With LDA, we obtain for neutral Ga(Cr) in intermetallic CrGaAl2 (I4/mmm) (relative to the pure elements, supercell of 32 atoms) (remark: doubtful: it includes the strain energy of another functional's geometry) a formation energy of 1.28 eV.